Simulation summary

Task: estimate the PW6B95-D3(BJ)//ωB97X-D3(BJ) result for the encounter complex in the gas-phase protolytic reaction of Ti(CH$_3$)Cl$_3$ with HCOOH yielding Ti(HCOO)(CH$_3$)Cl$_2$ and HCl (singlet) (remark: not checked against measurements).
Answer: relative enthalpy ΔH at 298 K (isolated reactants taken as zero) -39.0 kJ mol⁻¹

Q: What does ωB97M-V//ωB97X-D3(BJ) give for the product complex of the gas-phase protolysis Rh(CH2CHCHCH2)Cp + HI → Rh(CH2CHCHCH2)I + CpH (singlet) (remark: not checked against measurements)?
A: The relative enthalpy ΔH at 298 K (isolated reactants taken as zero) is -44.4 kJ mol⁻¹.

Task: estimate the PW6B95-D3(BJ)//ωB97X-D3(BJ) result for the gas-phase adduct of Ru(CH$_2$CHCHCH$_2$)(CO)$_2$ with HBr preceding oxidative addition to form RuH(CH$_2$CHCHCH$_2$)Br(CO)$_2$ (singlet) (remark: not checked against measurements).
Answer: relative enthalpy ΔH at 298 K (isolated reactants taken as zero) -43.8 kJ mol⁻¹

Task: estimate the PBE0-D3(BJ)//ωB97X-D3(BJ) result for the reactant complex of the gas-phase protolysis Ta((CH3)3CN)(N(CH3)2)3 + CH3CH(CH3)OH → Ta(CH3CH(CH3)O)((CH3)3CN)(N(CH3)2)2 + HN(CH3)2 (singlet) (remark: not checked against measurements).
Answer: relative enthalpy ΔH at 298 K (isolated reactants taken as zero) -32.8 kJ mol⁻¹